First-principles data

formula	system	functional	remark	q_IAO(F) in the ground state [e]
amorphous HfO2 film on amorphous SiO2	added F atom (bonded to 1 Si at 1.63 Å and 1 Hf at 2.33 Å with an angle of 125°; 0.1 Å into the amorphous HfO2 from the interface) at an O vacancy with added F (charge +1; 0.1 Å into the amorphous HfO2 from the interface) in a stack	HSE06 hybrid DFT	one small model of the interface	-0.49
amorphous InGaZnO4 capped with amorphous SiO2 (model no. 2)	added F atom (bonded to 1 Zn at 2.05 Å and 1 In at 2.19 Å with an angle of 107°; 1.1 Å into the amorphous InGaZnO4 from the interface) at an O vacancy with added 2 F (charge 0; 2.0 Å into the amorphous InGaZnO4 from the interface) in a stack	HSE06 hybrid DFT	one small model of the interface	-0.60
model 4 of SiO2 on polar 4H-SiC surfaces	added F atom (bonded to 1 C at 1.39 Å; 0.5 Å into the amorphous SiO2 from the interface at the Si face (0001) of 4H-SiC) at a C dangling bond (backed by three C, a C on a Si site of the top layer) with added F (charge 0; 0.2 Å into the 4H-SiC from the interface at the Si face (0001) of 4H-SiC) in a stack	HSE06 hybrid DFT	one small model of the interface	-0.31
monolayer WSe2 capped with amorphous HfO2	added F atom (bonded to 1 Hf at 1.91 Å; 1.3 Å into the amorphous HfO2 from the interface) at an O dangling bond (backed by one Hf) with F in place of the O (charge 0; 1.3 Å into the amorphous HfO2 from the interface) in a stack	HSE06 on HSE06+D3(BJ) geometries	one small model of the interface	-0.49
bixbyite-In2O3(001)/a-Al2O3 heterostructure	added F atom (bonded to 1 Al at 1.74 Å; 1.5 Å into the amorphous Al2O3 from the interface) at an O vacancy with added 2 F (charge 0; 0.8 Å into the amorphous Al2O3 from the interface) in a stack	HSE06 hybrid DFT	one small model of the interface; includes a wider rearrangement of the stack	-0.54
Si0.75Ge0.25(001)/SiO2 heterostructure with the Si0.75Ge0.25 epitaxially strained to Si	added F atom (bonded to 1 Si at 1.59 Å; 5.9 Å into the amorphous SiO2 from the interface) at an O vacancy with added F (charge -1; 3.8 Å into the amorphous SiO2 from the interface) in a stack	HSE06 hybrid DFT	one small model of the interface; the alloy is an ordered stand-in	-0.55
SiO2 on Si(001) (model 3)	added F atom (bonded to 1 Si at 1.58 Å; 5.4 Å into the amorphous SiO2 from the interface) at an O dangling bond (backed by one Si) with F in place of the O (charge 0; 5.4 Å into the amorphous SiO2 from the interface) in a stack	HSE06 hybrid DFT	one small model of the interface	-0.55